DFT results

aqueous [Rh(NO3)(H2O)5]²⁺ (octahedral, singlet, ligand bound by 1 O; ligand, in any protonation state: nitrate) was studied in B3LYP-D4/C-PCM with no outer waters, where its bond distance d(O–H) for the H with the most positive atomic charge equals 0.976 Å, its zero-point energy equals 384.1 kJ mol⁻¹ and its Rh coordination number equals 6.
Within B3LYP-D4/C-PCM with no outer waters, Y(C2HO4)(H2O)6²⁺ (aq) (square antiprismatic, singlet, ligand bound by 2 carboxyl O, protonated at carboxyl O; ligand, in any protonation state: oxalate) is found to have a bond distance d(O–H) for the H with the most positive atomic charge of 0.982 Å, a zero-point energy of 478.0 kJ mol⁻¹ and an Y coordination number of 8.
the [Sb(O2)(OH)5]²⁻ anion in water (octahedral, singlet, ligand bound by 1 O; ligand, in any protonation state: peroxide) was studied in B3LYP-D4/C-PCM with no outer waters, where its bond distance d(O–H) for the H with the most positive atomic charge equals 0.971 Å, its zero-point energy equals 183.6 kJ mol⁻¹ and its Sb coordination number equals 6.
Within B3LYP-D4/C-PCM with no outer waters, [Sn(C2O4)2(H2O)2] in water (octahedral, singlet, ligand bound by 4 carboxyl O; ligand, in any protonation state: oxalate) is found to have a bond distance d(O–H) for the H with the most positive atomic charge of 0.977 Å, a zero-point energy of 272.8 kJ mol⁻¹ and a Sn coordination number of 6.
[Ag(C2H7NO)2]⁺ in aqueous solution (distorted T-shaped, singlet, ligand bound by 1 alcohol OH and 2 amine N, protonated at alcohol O and coordinated alcohol O; ligand, in any protonation state: ethanolamine) was studied in B3LYP-D4/C-PCM with no outer waters, where its bond distance d(O–H) for the H with the most positive atomic charge equals 0.970 Å, its zero-point energy equals 529.4 kJ mol⁻¹ and its Ag coordination number equals 3.
Within B3LYP-D4/C-PCM with no outer waters, aqueous [Ru(C2H3O2)(OH)(H2O)4] (octahedral, singlet, ligand bound by 1 carboxyl O; ligand, in any protonation state: acetate) is found to have a bond distance d(O–H) for the H with the most positive atomic charge of 0.971 Å, a zero-point energy of 429.0 kJ mol⁻¹ and a Ru coordination number of 6.
Within B3LYP-D4/C-PCM with no outer waters, Cd(C2H7NO)2(H2O)2²⁺ (aq) (distorted octahedral, singlet, ligand bound by 2 alcohol OH and 2 amine N, protonated at coordinated alcohol O ×2; ligand, in any protonation state: ethanolamine) is found to have a bond distance d(O–H) for the H with the most positive atomic charge of 0.971 Å, a zero-point energy of 653.2 kJ mol⁻¹ and a Cd coordination number of 6.
Within B3LYP-D4/C-PCM with no outer waters, [Ce(C10H12N2O8)(H2O)2] in water (distorted dodecahedral, singlet, ligand bound by 2 amine N and 4 carboxyl O; ligand, in any protonation state: ethylenediaminetetraacetate) is found to have a bond distance d(O–H) for the H with the most positive atomic charge of 0.971 Å, a zero-point energy of 746.5 kJ mol⁻¹ and a Ce coordination number of 8.
Within B3LYP-D4/C-PCM with no outer waters, the [TaO(HPO4)(OH)3(H2O)]²⁻ anion in water (distorted octahedral, singlet, ligand bound by 1 phosphoryl O, protonated at phosphoryl O; ligand, in any protonation state: phosphate) is found to have a bond distance d(O–H) for the H with the most positive atomic charge of 0.969 Å, a zero-point energy of 245.0 kJ mol⁻¹ and a Ta coordination number of 6.
the [Ge(C2H2O3)(OH)3]⁻ anion in water (trigonal bipyramidal, singlet, ligand bound by 1 alcohol O and 1 carboxyl O; ligand, in any protonation state: glycolate) was studied in B3LYP-D4/C-PCM with no outer waters, where its bond distance d(O–H) for the H with the most positive atomic charge equals 0.969 Å, its zero-point energy equals 226.0 kJ mol⁻¹ and its Ge coordination number equals 5.
Ce(C2F3O2)(H2O)8²⁺ (aq) (tricapped trigonal prismatic, doublet, ligand bound by 1 carboxyl O; ligand, in any protonation state: trifluoroacetate) was studied in B3LYP-D4/C-PCM with no outer waters, where its bond distance d(O–H) for the H with the most positive atomic charge equals 0.971 Å, its zero-point energy equals 574.6 kJ mol⁻¹ and its Ce coordination number equals 9.